When ordered Mg0.5Zn0.5O [I-42d] ((100) plane strained biaxially by -0.5%) is calculated with MACE-MPA-0 (machine-learned potential), the volume is 12.2 Å³/atom.